Simulation summary

| crystal | space group | case | expt. | method | remark | result |
|---|---|---|---|---|---|---|
| ordered Hf₀.₅Zr₀.₅S₂ | C2/m, #12 | sheet, 1 monolayer | - | HSE06@PBE | - | calculated band-gap energy 2.0 eV |
| GaTe | - | sheet | - | DFT (PBEsol) | - | valence band maximum below the vacuum level 5.0 eV |
| IrAl₃ | R-3m, #166 | (11-20) face, 5.8 Å thick | - | DFT (PBEsol) | - | work function 4.4 eV |
| indium oxide bromide | Pmmn, #59 | sheet, 1 monolayer | - | PBE+D3(BJ) | - | CBM effective mass 0.36 mₑ |
| HfPt2Se6 | C2/m | sheet, 2 layers | - | PBE+D3(BJ) | - | valence band maximum below the vacuum level 5.2 eV |
| Fe₃CoPt₅Ni₃ | P2/m, #10 | - | - | r²SCAN+rVV10 | - | mean density of states in a window of roughly ±0.4 eV centred on EF 0.535 states/eV per atom; spin polarisation in the vicinity of the Fermi level -44.18 %; largest local magnetic moment (spin contribution) 3.464 Bohr magnetons |
| anatase-type tin(IV) oxide | - | (100) face, 6.0 Å thick | - | SevenNet-0+D3(BJ) (machine-learned potential) | - | surface formation energy 1.2 J/m² |
| TiVS4 | P-3m1 | under -2.4% of biaxial strain in the (0001) plane | - | PBE+D3(BJ) | - | mean density of states in a window of roughly ±0.4 eV centred on EF 0.459 states/eV per atom |
| Bi₂Sb₂Se₃Te₃ | Cm, #8 | (010) face, 4.2 Å thick | - | DFT (PBE) | - | valence band maximum below the vacuum level 5.2 eV |
| VSn₂S₆ | C2/m, #12 | sheet, 1 monolayer | - | PBE+D3(BJ) | - | formation energy per atom -0.5 eV/atom |
| ordered Hf₀.₅Ti₀.₅O₂ | P-42₁m, #113 | neutral Fᵢ defect, 24-atom supercell | - | DFT (PBE) | - | maximum displacement of a host atom from its unrelaxed position 2.469 Å |
| Al₅GaN₆ | P31m, #157 | - | - | DFT (PBEsol) | - | calculated min. direct gap 3.696 eV |
| HfSi₄C₅ | I-4, #82 | (100) face, 10.6 Å thick | - | DFT (PBE) | - | CBM depth below vacuum 5.0 eV |
| Zr₂Ti₂C₃N | R3m, #160 | Nb_{Ti} defect (next to 6 C), 25% Nb doping | - | r2SCAN meta-GGA | - | mean density of states in a window of roughly ±0.4 eV centred on EF 0.232 states/eV per atom |
| Mo₆CoIr | Pm-3, #200 | - | - | DFT-LDA | doubtful: it includes the strain energy of another functional's geometry | formation energy per atom 0.0 eV/atom |
| B2 NiMn | Pm-3m | neutral Ni-on-Mn antisite, 32-atom cell | - | r2SCAN meta-GGA | - | mean density of states in a window of roughly ±0.4 eV centred on EF 0.488 states/eV per atom; spin polarisation in the vicinity of the Fermi level -29.94 %; total magnetic moment per cell 71.58 Bohr magnetons; largest local magnetic moment (spin contribution) 3.822 Bohr magnetons |
| Ge2Sb2Te5 | Cm | (010) surface, 6.0 Å film | - | DFT (PBEsol) | - | CBM depth below vacuum 3.9 eV |
| In₂GaAs₃ | I-4m2, #119 | (100) face, 8.4 Å thick | - | HSEsol | - | CBM depth below vacuum 3.8 eV |
| Ti3InO6 | R3 | - | - | RPBE | doubtful: it includes the strain energy of another functional's geometry | energy of mixing ΔE_mix (reference states: In₂O₃ and Ti₂O₃, both in space group R-3c) 75.12 meV per atom |
| MgCdZn2O4 | P3m1 | N substituting for O (next to 4 Zn), 1 in 16 | - | DFT (PBE) | - | energy of substitution 4.5 eV |
| ScTaC₂ | R-3m, #166 | - | - | PET-OMAD-S (machine-learned potential) | - | formation energy per atom -0.8 eV/atom |
| Mg₅ZnO₆ | C2/m, #12 | - | - | MACE-MPA-0 (machine-learned potential) | - | formation energy per atom -2.6 eV/atom |
| Cd₃Se₂Te | P-3m1, #164 | Bi_{Te} defect, sublattice concentration 1/4 | - | PET-OMAD-S (machine-learned potential) | - | energy of substitution 0.9 eV |
| ordered SnS₁.₂₅Se₀.₇₅ | Pm, #6 | neutral Se_{Sn} defect (site 3 of 4), pure-element reservoirs, 24-atom supercell | - | PBE+D3 | doubtful: it includes the strain energy of another functional's geometry | defect formation energy 1.8 eV |
| NbS2 | - | neutral Nb vacancy in a sheet, 36-atom cell | - | DFT (PBEsol) | doubtful: the average over energy may be far from the value at the Fermi level itself, and can even change the other way | mean density of states in a window of roughly ±0.4 eV centred on EF 0.644 states/eV per atom |
| t-zirconium oxide | - | (100) face, 3.6 Å thick | ZrO2 (phase not stated): electron affinity 2.4 eV | PBE0@PBE | - | CBM depth below vacuum 1.6 eV |
| In2CO | P3m1 | - | - | revPBE+D3(BJ) | - | mean density of states in a window of roughly ±0.2 eV centred on EF 0.198 states/eV per atom |
| CaF2-type nickel disilicide | - | (111) face, 9.3 Å thick | - | LDA (VWN) | - | mean density of states in a window of roughly ±0.2 eV centred on EF 0.348 states/eV per atom |
| BiSbSe₃ | Pnma, #62 | - | - | r2SCAN meta-GGA | doubtful: it includes the strain energy of another functional's geometry | formation energy per atom -0.3 eV/atom |
| ordered Sn₀.₅Si₀.₅O₂ | C222₁, #20 | (110) face, 5.1 Å thick | - | DFT (PBE) | - | valence band maximum below the vacuum level 8.5 eV |
| InAl₂As₃ | P3m1, #156 | (11-20) face, 6.2 Å thick | - | WC | - | CBM depth below vacuum 4.7 eV |
| Pd4Ni2Si3 | Amm2 | (010) surface, 21.2 Å film | - | DFT (PBE) | - | mean density of states in a window of roughly ±0.2 eV centred on EF 0.260 states/eV per atom |